r2SCAN+rVV10 run on Zr3PbC [Cmcm] finished: mean atomic volume = 19.3 Å³/atom
r²SCAN run on Na7Sr8CaMn8H48 [F222] (remark: the magnetic order is undecided) finished: maximum magnetic moment on an individual atom = 1.50 μ_B, magnetization = 0.22 T, ferromagnetic stabilization energy relative to the lowest competing magnetic order = 2 meV per magnetic atom
r²SCAN run on Ca7Ru16VO48 [P-31m] finished: density ρ = 5.10 g cm⁻³, decomposition energy (negative if stable) = 54 meV/atom, E_coh = 5.18 eV/atom
RPBE run on MnVTe3 [P21/m], (10-1) surface finished: DFT (RPBE) adsorption energy for H* = 0.50 eV
HSE run on NaAg7Al8O16 [P-6m2] finished: calculated bandgap = 2.97 eV
r2SCAN+D4 run on Nb2Te [C2/m] finished: density ρ = 7.60 g cm⁻³, decomposition energy (negative if stable) = 88 meV/atom, density of states at the Fermi energy = 0.50 per eV per atom
RPBE run on Fe2VSi (110) surface [Fm-3m] finished: DFT (RPBE) adsorption energy for H* = -0.68 eV, *CH3 adsorption energy ΔE from RPBE = 0.33 eV, DFT-RPBE adsorption energy of atomic hydrogen minus that of CH3 = -1.01 eV
r²SCAN run on AcPd2Al5 [Immm] finished: modulus of rigidity = 56 GPa, Young's modulus E = 140 GPa
r²SCAN run on Hg5Te4S (10-11) surface [R3m] finished: surface formation energy = 0.19 J m-2
HSE run on Sr2MgP2 [Cmc2_1] finished: mean atomic volume = 26.8 Å³/atom
r2SCAN+rVV10 run on Be2Si2As3P [C2] finished: E_form = -0.33 eV/atom
r2SCAN+rVV10 run on MgCdGe2P4 (110) surface [I-4] finished: E_vac − E_CBM (semilocal DFT) = 3.80 eV, ionization energy (IE) calculated with a semilocal XC functional = 5.52 eV
r2SCAN+rVV10 run on AlS (aluminum monosulfide) [R-3m] finished: density ρ = 2.24 g cm⁻³, decomposition energy (negative if stable) = 48 meV/atom, E_coh = 4.41 eV/atom
r²SCAN run on YZr4N5 [R-3m] finished: bulk modulus K = 243 GPa
r²SCAN run on Ca2Al2Ge3 [C2/m] finished: minimum site-exchange energy of two unlike atoms = 1.33 eV
B3LYP run on Ca7Zn24PdO32 [P1] finished: calculated bandgap = 2.29 eV